DFT results

pyrochlore calcium pyroniobate by DFT-r2SCAN -> energy of the self-trapped electron level below the conduction band edge 0.71 eV, self-trapping energy of the electron polaron 0.16 eV, depth of the small electron polaron state localised on niobium 0.71 eV
scheelite-type BaMoO4 [I41/a] by DFT-r2SCAN -> energy of the self-trapped electron level below the conduction band edge 1.95 eV, self-trapping energy of the electron polaron 0.87 eV
WMg3N4 [Pmn2_1, #31] by DFT-r2SCAN -> energy of the self-trapped electron level below the conduction band edge 1.06 eV, self-trapping energy of the electron polaron 0.37 eV, self-trapping energy E_ST of an electron polaron on a metal or metalloid atom 0.37 eV
SnHf3O8 [P2, #3] by DFT-r2SCAN -> energy of the self-trapped electron level below the conduction band edge 1.91 eV, self-trapping energy of the electron polaron 0.55 eV, depth of the small electron polaron state localised on hafnium 0.00 eV
scheelite-type calcium molybdenum oxide by DFT-r2SCAN -> energy of the self-trapped electron level below the conduction band edge 1.74 eV, self-trapping energy of the electron polaron 0.71 eV
BaTi2O5 [C2] by DFT-r2SCAN -> energy of the self-trapped electron level below the conduction band edge 0.89 eV, self-trapping energy of the electron polaron 0.25 eV, self-trapping energy E_ST of an electron polaron on a metal or metalloid atom 0.25 eV
YTaAs2O12S [Cc, #9] by DFT-r2SCAN -> energy of the self-trapped electron level below the conduction band edge 2.08 eV, self-trapping energy of the electron polaron 0.98 eV
columbite calcium metaniobate by DFT-r2SCAN -> energy of the self-trapped electron level below the conduction band edge 1.49 eV, self-trapping energy of the electron polaron 0.59 eV, self-trapping energy E_ST of an electron polaron on a metal or metalloid atom 0.59 eV
CaTi2O5 [Pmmn] by DFT-r2SCAN -> energy of the self-trapped electron level below the conduction band edge 0.64 eV, self-trapping energy of the electron polaron 0.15 eV, depth of the small electron polaron state localised on titanium 0.64 eV
WLu6O12 [R-3, #148] by DFT-r2SCAN -> energy of the self-trapped electron level below the conduction band edge 1.71 eV, self-trapping energy of the electron polaron 0.81 eV, depth of the small electron polaron state localised on lutetium 0.00 eV
K2ZrO3 [Pnma] by DFT-r2SCAN -> energy of the self-trapped electron level below the conduction band edge 1.01 eV, self-trapping energy of the electron polaron 0.02 eV, depth of the small electron polaron state localised on zirconium 1.01 eV
WMg2O5 [Cmcm, #63] by DFT-r2SCAN -> energy of the self-trapped electron level below the conduction band edge 1.19 eV, self-trapping energy of the electron polaron 0.38 eV, self-trapping energy E_ST of an electron polaron on a metal or metalloid atom 0.38 eV
BaCrO4 [I41/a] by DFT-r2SCAN -> energy of the self-trapped electron level below the conduction band edge 2.00 eV, self-trapping energy of the electron polaron 0.89 eV
TiZr3Ge4O12 [Pm, #6] by DFT-r2SCAN -> energy of the self-trapped electron level below the conduction band edge 1.45 eV, self-trapping energy of the electron polaron 0.66 eV, self-trapping energy E_ST of an electron polaron on a metal or metalloid atom 0.66 eV
A-type Y2O3 [P-3m1] by DFT-r2SCAN -> energy of the self-trapped electron level below the conduction band edge 1.36 eV, self-trapping energy of the electron polaron 0.30 eV, self-trapping energy E_ST of an electron polaron on a metal or metalloid atom 0.30 eV
Hf7CeO16 [P-1, #2] by DFT-r2SCAN -> energy of the self-trapped electron level below the conduction band edge 1.30 eV, self-trapping energy of the electron polaron 0.68 eV, self-trapping energy E_ST of an electron polaron on a metal or metalloid atom 0.68 eV
α-NbO2 [I41/a] by DFT-r2SCAN -> energy of the self-trapped electron level below the conduction band edge 0.42 eV, self-trapping energy of the electron polaron 0.05 eV, self-trapping energy E_ST of an electron polaron on a metal or metalloid atom 0.05 eV
Hf7Ca2O16 [R-3, #148] by DFT-r2SCAN -> energy of the self-trapped electron level below the conduction band edge 2.28 eV, self-trapping energy of the electron polaron 1.08 eV
Sr3GeO5 [I4cm, #108] by DFT-r2SCAN -> energy of the self-trapped electron level below the conduction band edge 2.65 eV, self-trapping energy of the electron polaron 0.48 eV, self-trapping energy E_ST of an electron polaron on a metal or metalloid atom 0.48 eV
Ca3Sc4O9 [R3] by DFT-r2SCAN -> energy of the self-trapped electron level below the conduction band edge 1.57 eV, self-trapping energy of the electron polaron 0.58 eV, depth of the small electron polaron state localised on scandium 1.57 eV
SnTiO4 [Cmmm, #65] by DFT-r2SCAN -> energy of the self-trapped electron level below the conduction band edge 1.00 eV, self-trapping energy of the electron polaron 0.20 eV
ZnWO4 [P2/c] by DFT-r2SCAN -> energy of the self-trapped electron level below the conduction band edge 0.68 eV, self-trapping energy of the electron polaron 0.10 eV
Fe4GeC12O12S4 [P-1] by r²SCAN+rVV10 -> energy of the self-trapped electron level below the conduction band edge 0.95 eV, self-trapping energy of the electron polaron 0.46 eV
zircon-type tantalum orthoborate by DFT-r2SCAN -> energy of the self-trapped electron level below the conduction band edge 0.85 eV, self-trapping energy of the electron polaron 0.31 eV